DFT results

Co₂HfB₂ (space group I4/mmm) / r2SCAN / computed VBM–CBM gap: 0.00 eV
clinopyroxene ZnCaGe₂O₆ (space group C2/c) / r2SCAN / computed VBM–CBM gap: 3.29 eV